First-principles data

a-InGaZnO<sub>4</sub> at a low density of 4.75 g/cm³, In atom (bonded to 5 O; 3.56 Å from the defect) at an O vacancy holding two H (charge 0; as two H on metals; the missing O was bonded to 1 In, 1 Ga and 1 Zn; nearest metals Ga at 2.0 Å, Zn at 2.2 Å, In at 2.2 Å, Ga at 3.0 Å and Zn at 3.7 Å)
functional: LAK on r²SCAN geometries
remark: such values missed their lab check, which had only other elements; a learned potential made the glass
quadrupole coupling C_Q of ¹¹⁵In: 357 MHz

CoSi<sub>2</sub> (cobalt disilicide), type A step (close-packed edge, {100}-type riser) between (111) terraces, fluorite structure, unreconstructed, full Si-Co-Si trilayer termination, single-layer step on vicinal (335), terrace width 11.9 Å, most stable edge in PBEsol at midpoint chemical potentials, lowest-coordinated edge atom 5-fold Si, 1 excess Si per period relative to bulk and terraces
functional: r²SCAN+rVV10 on rescaled PBEsol geometries
remark: this method missed its lab check
step formation energy per period (chemical potentials midway between the pure elements' limits): 841 meV
step formation energy per length (chemical potentials midway between the pure elements' limits): 224.1 meV/Å
step formation energy per period (Co-rich, at pure Co's chemical potential): 1165 meV
step formation energy per period (Si-rich, at pure Si's chemical potential): 517 meV

glassy Ga<sub>2</sub>O<sub>3</sub>, O atom (bonded to 4 Ga; to 3 Ga without the defect; 3.08 Å from the defect) at an O vacancy (charge 0; the missing O was bonded to 4 Ga; nearest metals Ga at 1.4 Å, Ga at 2.0 Å, Ga at 2.1 Å, Ga at 2.2 Å and Ga at 3.4 Å)
functional: DFT (r2SCAN)
remark: such values missed their lab check; a learned potential made the glass
quadrupole coupling C_Q of ¹⁷O: 4.00 MHz
field-gradient asymmetry η: 0.23

a-HfO<sub>2</sub> with an OH site density of 6.7 sites/nm², reaction O-H* + HfCp(NMe2)3 → O-Hf(C5H5)(NMe2)2* + HNMe2 (HfCp(NMe2)3 = (cyclopentadienyl)tris(dimethylamido)hafnium) at a full inhibitor layer of trichloro(propyl)silane (bound by Si(nPr)Cl3 + H* → SiC3H7Cl2* + HCl; 2.5 per nm²), less one molecule per cell,, supercell area 1.19 nm², p<sub>gas</sub> = 10 Pa
functional: transition-state theory on HSE06-D3(BJ)//r²SCAN+rVV10
remark: not checked against measurements; a surface atom is drawn up, over an unknown barrier; from a constrained structure, not a true saddle; one patch of a glass that a learned potential made; the top may be a constrained point on the way into the layer; with estimated vibrations
log10 of the net rate per site in s⁻¹, ignoring competing reactions (150 °C): -11.8
log10 of the net rate per site in s⁻¹, ignoring competing reactions (250 °C): -10.9
log10 of the net rate per site in s⁻¹, ignoring competing reactions (350 °C): -10.3

PtAl (P2<sub>1</sub>3), unsupported nanowire of diameter 0.46 nm with its axis along [110], made, 8 atoms per unit cell, composition Al<sub>4</sub>Pt<sub>4</sub>, T = 300 K, transport along the wire axis
functional: PBEsol + non-self-consistent spin-orbit coupling on rescaled r²SCAN geometries
remark: not checked against measurements; partly reconstructed from the ideal cut
ballistic conductance (Fermi level shifted by -0.2 eV): 2.69 G₀
ballistic conductance (Fermi level shifted by -0.1 eV): 1.15 G₀
ballistic conductance (Fermi level shifted by +0.1 eV): 0.742 G₀
ballistic conductance (Fermi level shifted by +0.2 eV): 1.18 G₀

decomposition of surface-bound H<sub>2</sub>O<sub>2</sub> to 2 surface-bound OH fragments on the Ir(111) facet
functional: harmonic transition-state theory on optB88-vdW//rev-vdW-DF2
remark: the same calculation in rev-vdW-DF2 missed its lab check on barriers
log10 of the forward rate constant in s⁻¹ (200 °C): 12.2
log10 of the forward rate constant in s⁻¹ (300 °C): 12.3
log10 of the forward rate constant in s⁻¹ (400 °C): 12.4
log10 of the backward rate constant in s⁻¹ (300 °C, per site at unit coverages): -7.2
log10 of the reaction probability per collision from the gas (300 °C): 0.0

WS<sub>2</sub> monolayer on a polar CuInP<sub>2</sub>Se<sub>6</sub> monolayer, cells: 2×2 on 1×1, strained to fit: polar layer, polar-layer dipole: away from WS<sub>2</sub>, contact side: Cu-free
functional: HSE06 on r²SCAN+rVV10 geometries
remark: not checked against measurements
calculated band gap: 1.9 eV

c-boron nitride, H<sub>N</sub> center, 1 × 10²⁰ cm⁻³ defects in the +1 charge state, 1 unpaired electron each, excluding scattering by free carriers
functional: PBEsol (partly with r²SCAN force constants) + T-matrix and Boltzmann transport
remark: the same calculation in r2SCAN missed its lab check on dopants that give free carriers; the defect's scattering is probably a little low; leaves out scattering by the defect's spin or reorientation; from a small supercell, whose images affect the defect strongly
lattice thermal conductivity at 200 K: 504 W/(m K)
lattice thermal conductivity at 400 K: 253 W/(m K)
lattice thermal conductivity at 600 K: 215 W/(m K)

Sr-doped polar orthorhombic ZrO<sub>2</sub> (Pca2₁) with Sr on 3.12% of cation sites and charge-compensating vacancies on 1.56% of O sites, biaxially strained (-3%) (001) film, single Zr<sub>31</sub>SrO<sub>63</sub> SQS, coherent polarization reversal by exchange of the polar and nonpolar spacer layers
functional: DFT (r2SCAN)
remark: the same calculation in r2SCAN+rVV10 missed its lab check; real films switch at far lower fields
intrinsic coercive field from the path's steepest slope (forward): 9.8 MV/cm
intrinsic coercive field from the path's steepest slope (backward): 7.5 MV/cm

SiI2N(C(CH3)(NCH3))(CH3) adsorbed on Si-terminated IrSi(011) (axes b < a < c)
functional: r²SCAN+rVV10//rev-vdW-DF2
remark: the same calculation in rev-vdW-DF2 missed its lab check; some starts fell apart, so it may be short-lived
formation energy (against CH4(g), NH3(g), SiH4(g), HI(g) and H2(g)): -0.44 eV

gaseous Co(OMe)2, name: dimethoxocobalt
functional: B2GP-PLYP-D3(BJ)//ωB97X-D3(BJ)
remark: not checked against measurements; spin-contaminated; an electronic state is unsure
vertical electron affinity: 0.62 eV

MoO2(acac)2 adsorbed on Mo(321), acac: acetylacetonate
functional: detailed balance with unit sticking on r²SCAN+rVV10//rev-vdW-DF2
remark: the same calculation in rev-vdW-DF2 missed its lab check on binding energies; some starts fell apart, so it may be short-lived
log10 of the desorption rate constant in s⁻¹ (200 °C): -60.6
log10 of the desorption rate constant in s⁻¹ (300 °C): -46.3
log10 of the desorption rate constant in s⁻¹ (400 °C): -36.2

(100)-oriented MgO with a clean surface, reaction Mg* + AlCl3(g) → [1 Al in Mg's place, with 1 Cl adsorbed]* + MgCl2(g) at a top Mg atom (originally bonded to 5 O), 1.41 nm² surface cell
functional: rev-vdW-DF2//r²SCAN+rVV10
remark: not checked against measurements
reaction energy of the conversion: -0.59 eV

(CH3)3CNH2 adsorbed on Ru(0001)
functional: RPBE//rev-vdW-DF2
remark: the same calculation in rev-vdW-DF2 missed its lab check
adsorption energy (negative if bound): -0.30 eV
formation energy (against CH4(g), NH3(g) and H2(g)): 3.02 eV

gas-phase reaction SiF(NMe2)3 → Si(NMe2)3 + F
functional: r²SCAN-D4//PBE0-D3(BJ)
bond dissociation enthalpy at 298 K: 660.7 kJ/mol

CH<sub>3</sub>C(C)CH adsorbed on the N termination of epsilon-TaN(10-11)
functional: rev-vdW-DF2
remark: this method missed its lab check
formation energy (against CH4(g) and H2(g)): 3.13 eV

CuAl<sub>2</sub> (copper dialuminide) (I4/mcm), unsupported nanowire of diameter 1.35 nm with its axis along [001], made, 48 atoms per unit cell, composition Al<sub>32</sub>Cu<sub>16</sub>, T = 300 K, transport along the wire axis
functional: PBEsol on rescaled r²SCAN geometries
remark: not checked against measurements; partly reconstructed from the ideal cut
ballistic conductance: 7.31 G₀
ballistic conductance per cross-sectional area: 0.392 ×10¹⁵ S/m²
ratio to the bulk's ballistic conductance per area: 0.343
ratio to the bulk's conductivity (at the same constant relaxation time): 0.169

an O vacancy near the interface of amorphous SiO2 on amorphous InGaZnO4, 2.2 Å into the amorphous InGaZnO4 from interface 2, total charge +1, reaction: H in the O vacancy → the vacancy + H on a nearby anion
functional: HSE06 + transition-state theory with a kT/h prefactor
remark: one path at one site in one model; the products have a lower arrangement; not checked against measurements
log10 of the zero-point-corrected reverse rate per second (at 125 °C): 0.6
log10 of the zero-point-corrected reverse rate per second (at 400 °C): 5.8

bixbyite dysprosium oxide, Cl<sub>O</sub> center
functional: DFT (r2SCAN)
unpaired electrons (charge +1): 0.0
unpaired electrons (charge 0): 1

isolated system of one neutral niobium atom and one neutral tellurium atom, lowest state identified, spin-unrestricted SCF
functional: scalar-relativistic r²SCAN
expectation value of S² (2.4 Å apart): 3.92

gas-phase ligand exchange between MoBr<sub>4</sub> and Al(CH<sub>3</sub>)<sub>2</sub>Cl to form MoBr<sub>3</sub>Cl and Al(CH<sub>3</sub>)<sub>2</sub>Br
functional: PBE0-D3(BJ)//ωB97X-D3(BJ)
remark: not checked against measurements
reaction enthalpy at 298 K: 7.8 kJ/mol

Ir<sub>3</sub>Si<sub>4</sub> (Pnma)
functional: rev-vdW-DF2
harmonic enthalpy of formation at 298 K: -0.615 eV/atom

Ni2Si (Pnma), (001) surface, outer planes as cut: Ni/Ni/Si/Ni at depths of 0.0/0.7/1.3/1.7 Å, axes: 5.0 × 3.7 × 7.0 Å
functional: r²SCAN+rVV10//rev-vdW-DF2
remark: not checked against measurements
work function: 4.8 eV
experimental value: Ni2Si (Pnma): work function 4.94 eV

(101)-oriented α-cristobalite SiO<sub>2</sub> with a single-silanol surface concentration of 4.9 × 10¹⁴ cm⁻², Cl atom (in Cl4Si2; bonded to Si; one of 4 alike) of the adsorbed product of the step O-Si(SiCl3)Cl2* + H → O-Si(SiCl3)Cl* + HCl (earlier: Si2Cl6 binds at O-H and loses Cl as HCl; SiCl3 = trichlorosilyl), coverage = 0.61/nm2
functional: HSE06 ΔSCF on r²SCAN+rVV10 geometries
remark: not checked against measurements; the product may have lower forms
core-level Cl 2p3/2 binding-energy shift (relative to Cl bonded to Si in gaseous Si2Cl6): -0.66 eV

O2 adsorbed on TiN(111), with a full layer of O in the places of the next N, and H on one O in three, coverage 1.08 per nm², intact
functional: RPBE
remark: not checked against measurements; an idealized termination; at best metastable, as a reacted form is lower in r2SCAN+rVV10; a bond of the surface opens
adsorption energy (negative if bound): -2.15 eV

isolated system of one neutral arsenic atom and one neutral rhodium atom, lowest-energy state found, zero impact parameter, as a function of c.m. collision energy
functional: scalar-relativistic Hartree-Fock
remark: not checked against measurements
distance of closest approach (at 3 eV): 1.850 Å
distance of closest approach (at 10 eV): 1.611 Å
distance of closest approach (at 30 eV): 1.372 Å
distance of closest approach (at 100 eV): 1.115 Å
distance of closest approach (at 300 eV): 0.876 Å
distance of closest approach (at 1000 eV): 0.630 Å

SiHBr<sub>3</sub>* dissociation to SiBr<sub>3</sub>* + H* at the (110) surface of tungsten
functional: RPBE//rev-vdW-DF2
remark: not checked against measurements
reaction energy (each species adsorbed separately): -2.28 eV

Si at the coincidence interface of Mo(110) with Ti-terminated TiN(111), one solute atom per 0.98 nm², matched at 14:13 surface cells, rotated by 0.8°, TiN strained by 0.2% and -2.7%
functional: RPBE
remark: the same calculation in r2SCAN missed its lab check; an idealized interface, with no sites tried inside the TiN
Rice-Wang change in the work of separation per solute atom (negative if embrittling) (solute on the TiN fracture surface): 0.40 eV

3C-silicon carbide, Ga<sub>Si</sub> center, atoms exchanged with reservoirs of the pure elements
functional: r²SCAN with HSE06 band edges
remark: not checked against measurements
formation energy with Fermi level in mid gap: 2.32 eV
most stable charge with Fermi level in mid gap: -1 e

AlN (aluminum nitride), Ta<sub>Al</sub> center, neutral defect with 2 unpaired electrons
functional: hybrid DFT (HSE06)
on-site force constant of Ta (softest direction): 14.1 eV/Å²
on-site force constant of Ta (intermediate direction): 32.3 eV/Å²
on-site force constant of Ta (stiffest direction): 32.3 eV/Å²

a-InGaZnO (In:Ga:Zn = 3:1:2), O atom (neighbours Zn at 1.93 Å (which has 3 O), In at 2.03 Å (5 O), In at 2.06 Å (5 O); 2.8 Å from the defect) at interstitial H (charge -1; as H on metal; nearest metals Zn at 1.6 Å, Zn at 1.7 Å, Ga at 3.1 Å, In at 3.3 Å and In at 3.3 Å)
functional: r²SCAN ΔSCF
remark: not checked against measurements; a learned potential made the glass; usually not the lowest form at this charge; without the cell's charged background, about 0.2 eV higher per unit of positive charge
core-level O 1s binding-energy shift (relative to its element's mean in the defect-free film): -0.40 eV

reaction PtI<sub>2</sub>⁺(g) → PtI⁺(g) + I(g)
functional: ωB97M-V//ωB97X-D3(BJ)
remark: not checked against measurements; unsure, as CCSD(T) disagrees; includes a large, rough spin-orbit shift; the ion may have a lower form
dissociation energy at 0 K: 1.68 eV